Calculated properties

Sr2CoO2Br2 (I4/mmm) | r2SCAN+U+rVV10 | 3d-projected electron count per Co site in the occupied bands 7.2 | occupied Co 3d band center relative to the valence band maximum -2.90 eV | 2p-projected electron count per O site in the occupied bands 5.3 | occupied O 2p band center relative to the valence band maximum -2.49 eV | 4p-projected electron count per Br site in the occupied bands 5.7 | occupied Br 4p band center relative to the valence band maximum -3.19 eV
Nb3BAs (Cmcm) | r²SCAN | 4p-projected electron count per As site in the occupied bands 3.5 | centre of gravity of the occupied As 4p states with respect to the Fermi energy -4.83 eV
Fe8Co2Ga (C2/m) | r²SCAN | 3d-projected electron count per Fe site in the occupied bands 6.8 | centre of gravity of the occupied Fe 3d states with respect to the Fermi energy -2.65 eV | 3d-projected electron count per Co site in the occupied bands 7.7 | centre of gravity of the occupied Co 3d states with respect to the Fermi energy -2.89 eV | 4s-projected electron count per Ga site in the occupied bands 1.3 | centre of gravity of the occupied Ga 4s states with respect to the Fermi energy -7.67 eV
La4RuTe3 (P2/c) | r2SCAN+rVV10 | 5d-projected electron count per La site in the occupied bands 2.0 | centre of gravity of the occupied La 5d states with respect to the Fermi energy -2.63 eV | 4f-projected electron count per La site in the occupied bands 0.2 | centre of gravity of the occupied La 4f states with respect to the Fermi energy -2.15 eV | 4d-projected electron count per Ru site in the occupied bands 7.4 | centre of gravity of the occupied Ru 4d states with respect to the Fermi energy -2.08 eV
Ba2TiIrO6 (Fm-3m) | r²SCAN | 2p-projected electron count per O site in the occupied bands 5.1 | centre of gravity of the occupied O 2p states with respect to the Fermi energy -3.77 eV
La2Ag2Ga3 (C2/m) | r²SCAN | 5d-projected electron count per La site in the occupied bands 2.2 | centre of gravity of the occupied La 5d states with respect to the Fermi energy -1.94 eV | 4f-projected electron count per La site in the occupied bands 0.1 | centre of gravity of the occupied La 4f states with respect to the Fermi energy -1.60 eV | 4d-projected electron count per Ag site in the occupied bands 9.7 | centre of gravity of the occupied Ag 4d states with respect to the Fermi energy -5.18 eV
Pd15AlSn4 (P4/mmm) | r²SCAN | 5p-projected electron count per Sn site in the occupied bands 2.4 | centre of gravity of the occupied Sn 5p states with respect to the Fermi energy -4.18 eV
ScGeO (P4/nmm) | r²SCAN | 3d-projected electron count per Sc site in the occupied bands 1.4 | centre of gravity of the occupied Sc 3d states with respect to the Fermi energy -4.49 eV | 4s-projected electron count per Ge site in the occupied bands 1.4 | centre of gravity of the occupied Ge 4s states with respect to the Fermi energy -8.33 eV | 4p-projected electron count per Ge site in the occupied bands 2.8 | centre of gravity of the occupied Ge 4p states with respect to the Fermi energy -3.14 eV
Sc2RhAg (P4/mmm) | r²SCAN | 3d-projected electron count per Sc site in the occupied bands 1.8 | centre of gravity of the occupied Sc 3d states with respect to the Fermi energy -2.14 eV | 4d-projected electron count per Rh site in the occupied bands 8.4 | centre of gravity of the occupied Rh 4d states with respect to the Fermi energy -2.63 eV | 4d-projected electron count per Ag site in the occupied bands 9.7 | centre of gravity of the occupied Ag 4d states with respect to the Fermi energy -5.74 eV
CuNiCo4Se8 (F-43m) | r²SCAN | 3d-projected electron count per Cu site in the occupied bands 9.6 | centre of gravity of the occupied Cu 3d states with respect to the Fermi energy -2.89 eV | 3d-projected electron count per Ni site in the occupied bands 8.8 | centre of gravity of the occupied Ni 3d states with respect to the Fermi energy -1.67 eV | 3d-projected electron count per Co site in the occupied bands 7.8 | centre of gravity of the occupied Co 3d states with respect to the Fermi energy -1.81 eV
ZnMo6Te6 (C2) | r2SCAN+rVV10 | 5p-projected electron count per Te site in the occupied bands 4.4 | centre of gravity of the occupied Te 5p states with respect to the Fermi energy -3.54 eV
Sc2ZrAs2 (P4/mbm) | r²SCAN | 3d-projected electron count per Sc site in the occupied bands 1.9 | centre of gravity of the occupied Sc 3d states with respect to the Fermi energy -2.15 eV | 4d-projected electron count per Zr site in the occupied bands 3.1 | centre of gravity of the occupied Zr 4d states with respect to the Fermi energy -1.94 eV | 4s-projected electron count per As site in the occupied bands 1.5 | centre of gravity of the occupied As 4s states with respect to the Fermi energy -11.59 eV
C14H12F2N4O4 (Cc) | r2SCAN+rVV10 | 2p-projected electron count per C site in the occupied bands 2.5 | occupied C 2p band center relative to the valence band maximum -5.14 eV | 1s-projected electron count per H site in the occupied bands 0.6 | occupied H 1s band center relative to the valence band maximum -5.46 eV | 2p-projected electron count per O site in the occupied bands 4.3 | occupied O 2p band center relative to the valence band maximum -3.60 eV
KSbO3-type La3Ir3O11 | r²SCAN | 2p-projected electron count per O site in the occupied bands 4.8 | centre of gravity of the occupied O 2p states with respect to the Fermi energy -4.07 eV
Sc8PtGa2 (C2/m) | r²SCAN | 4p-projected electron count per Ga site in the occupied bands 2.9 | centre of gravity of the occupied Ga 4p states with respect to the Fermi energy -2.00 eV
FeNi3Cu4 (C2/m) | r²SCAN | 3d-projected electron count per Fe site in the occupied bands 6.6 | centre of gravity of the occupied Fe 3d states with respect to the Fermi energy -3.35 eV | 3d-projected electron count per Ni site in the occupied bands 8.9 | centre of gravity of the occupied Ni 3d states with respect to the Fermi energy -1.99 eV | 3d-projected electron count per Cu site in the occupied bands 9.8 | centre of gravity of the occupied Cu 3d states with respect to the Fermi energy -3.07 eV
TiPd14Sn (P4/mmm) | r²SCAN | 3d-projected electron count per Ti site in the occupied bands 2.6 | centre of gravity of the occupied Ti 3d states with respect to the Fermi energy -2.64 eV | 4d-projected electron count per Pd site in the occupied bands 9.3 | centre of gravity of the occupied Pd 4d states with respect to the Fermi energy -2.66 eV | 5s-projected electron count per Sn site in the occupied bands 1.3 | centre of gravity of the occupied Sn 5s states with respect to the Fermi energy -8.37 eV
C18H14F4I2N2S2 (P-1) | r2SCAN+rVV10 | 2p-projected electron count per C site in the occupied bands 2.7 | occupied C 2p band center relative to the valence band maximum -4.71 eV | 1s-projected electron count per H site in the occupied bands 0.7 | occupied H 1s band center relative to the valence band maximum -5.12 eV | 2p-projected electron count per N site in the occupied bands 3.6 | occupied N 2p band center relative to the valence band maximum -3.69 eV
C20H36N4O10 (P-1) | r2SCAN+rVV10 | 2p-projected electron count per N site in the occupied bands 3.7 | occupied N 2p band center relative to the valence band maximum -5.85 eV
TaPt2Cu2 (C2/m) | r²SCAN | 5d-projected electron count per Ta site in the occupied bands 4.0 | centre of gravity of the occupied Ta 5d states with respect to the Fermi energy -3.57 eV | 5d-projected electron count per Pt site in the occupied bands 9.0 | centre of gravity of the occupied Pt 5d states with respect to the Fermi energy -4.02 eV | 3d-projected electron count per Cu site in the occupied bands 9.7 | centre of gravity of the occupied Cu 3d states with respect to the Fermi energy -3.18 eV
MnCo3Pt4 (Pmma) | r²SCAN | 3d-projected electron count per Mn site in the occupied bands 5.6 | centre of gravity of the occupied Mn 3d states with respect to the Fermi energy -2.63 eV | 3d-projected electron count per Co site in the occupied bands 7.6 | centre of gravity of the occupied Co 3d states with respect to the Fermi energy -2.61 eV | 5d-projected electron count per Pt site in the occupied bands 9.0 | centre of gravity of the occupied Pt 5d states with respect to the Fermi energy -3.64 eV
LaPtZn3 (Cmcm) | r²SCAN | 5d-projected electron count per La site in the occupied bands 2.6 | centre of gravity of the occupied La 5d states with respect to the Fermi energy -2.41 eV | 4f-projected electron count per La site in the occupied bands 0.2 | centre of gravity of the occupied La 4f states with respect to the Fermi energy -1.81 eV | 5d-projected electron count per Pt site in the occupied bands 9.2 | centre of gravity of the occupied Pt 5d states with respect to the Fermi energy -3.37 eV
Hf3Rh2Cu (P4/mmm) | r²SCAN | 5d-projected electron count per Hf site in the occupied bands 3.0 | centre of gravity of the occupied Hf 5d states with respect to the Fermi energy -2.90 eV | 4d-projected electron count per Rh site in the occupied bands 8.3 | centre of gravity of the occupied Rh 4d states with respect to the Fermi energy -3.42 eV | 3d-projected electron count per Cu site in the occupied bands 9.6 | centre of gravity of the occupied Cu 3d states with respect to the Fermi energy -3.48 eV
C16H20O (P21) | r2SCAN+rVV10 | 2p-projected electron count per C site in the occupied bands 2.9 | occupied C 2p band center relative to the valence band maximum -4.32 eV | 1s-projected electron count per H site in the occupied bands 0.7 | occupied H 1s band center relative to the valence band maximum -5.01 eV | 2p-projected electron count per O site in the occupied bands 4.8 | occupied O 2p band center relative to the valence band maximum -4.12 eV
Sc3PtIn2 (Cmmm) | r²SCAN | 3d-projected electron count per Sc site in the occupied bands 1.8 | centre of gravity of the occupied Sc 3d states with respect to the Fermi energy -2.13 eV | 5d-projected electron count per Pt site in the occupied bands 9.0 | centre of gravity of the occupied Pt 5d states with respect to the Fermi energy -3.78 eV | 5s-projected electron count per In site in the occupied bands 1.2 | centre of gravity of the occupied In 5s states with respect to the Fermi energy -6.12 eV
CrTiV2O6 (R3) | r2SCAN+U | 2p-projected electron count per O site in the occupied bands 5.0 | occupied O 2p band center relative to the valence band maximum -5.11 eV
Pb2YAlS5 (Cmc21) | r²SCAN | 6s-projected electron count per Pb site in the occupied bands 1.9 | occupied Pb 6s band center relative to the valence band maximum -6.80 eV | 6p-projected electron count per Pb site in the occupied bands 1.4 | 4d-projected electron count per Y site in the occupied bands 1.7 | 3p-projected electron count per Al site in the occupied bands 1.6 | 3p-projected electron count per S site in the occupied bands 4.7
C13H9N3O6S4 (P-1) | r2SCAN+rVV10 | 2p-projected electron count per N site in the occupied bands 1.8 | occupied N 2p band center relative to the valence band maximum -9.68 eV | 3p-projected electron count per S site in the occupied bands 3.8 | occupied S 3p band center relative to the valence band maximum -5.01 eV
Cs2CdCrCl6 (I4/mmm) | r2SCAN+U+rVV10 | 5p-projected electron count per Cs site in the occupied bands 6.0 | occupied Cs 5p band center relative to the valence band maximum -7.94 eV | 4d-projected electron count per Cd site in the occupied bands 10 | occupied Cd 4d band center relative to the valence band maximum -8.88 eV | 3d-projected electron count per Cr site in the occupied bands 4.6 | occupied Cr 3d band center relative to the valence band maximum -2.17 eV
Sr3Rh7Si2 (R-3m) | r²SCAN | 4d-projected electron count per Rh site in the occupied bands 8.5 | centre of gravity of the occupied Rh 4d states with respect to the Fermi energy -2.30 eV | 3p-projected electron count per Si site in the occupied bands 2.6 | centre of gravity of the occupied Si 3p states with respect to the Fermi energy -4.28 eV
LaIrGe2 (Cmcm) | r²SCAN | 5d-projected electron count per La site in the occupied bands 2.1 | centre of gravity of the occupied La 5d states with respect to the Fermi energy -2.61 eV | 4f-projected electron count per La site in the occupied bands 0.2 | centre of gravity of the occupied La 4f states with respect to the Fermi energy -1.81 eV | 5d-projected electron count per Ir site in the occupied bands 8.1 | centre of gravity of the occupied Ir 5d states with respect to the Fermi energy -2.94 eV
RaCu2O2 (I41/amd) | r²SCAN | 3d-projected electron count per Cu site in the occupied bands 9.6 | occupied Cu 3d band center relative to the valence band maximum -1.76 eV | 2p-projected electron count per O site in the occupied bands 5.3 | occupied O 2p band center relative to the valence band maximum -3.87 eV